First-principles data

gas-phase reaction BH3(py) → BH3 + pyridine, py: pyridine / PBE0-D3(BJ) / B-N distance to the leaving ligand in the reactant: 1.596 Å / total Wiberg-Mayer bond order to the leaving ligand: 0.77 / relaxed force constant of the bond that breaks: 226 N/m / Bader charge on the leaving ligand in the reactant: 0.02 e / electronic dissociation energy to unrelaxed fragments: 230 kJ/mol